| compound | symmetry | system | theory | remark | substitutional energy [eV] |
|---|---|---|---|---|---|
| TiIr$_6$Rh | Fm$\bar{3}$m | Co$_{\mathrm{Rh}}$, 1/4 substitution | DFT-HSE06 | doubtful | 0.2 |